Computed values

ScSi–CdSe(000-1) interface / r²SCAN / interface energy: -1.07 J/m²
YPd3–InAlP2(110) interface / r²SCAN / interface energy: -0.02 J/m²